Calculated properties

With r2SCAN, we obtain for cubic Hf2SiN4 in Fd-3m (cell parameters taken from Ge2SiN4) an average nearest-neighbour interatomic distance of 1.787 Å and an average nearest-neighbor distance at the 6-coordinate Hf site of 2.053 Å.
With PBEsol, we obtain for hexagonal SnGe in P6_3mc (remark: doubtful: it includes the strain energy of another functional's geometry) an E − E(I-4m2) of -56.02 meV atom⁻¹.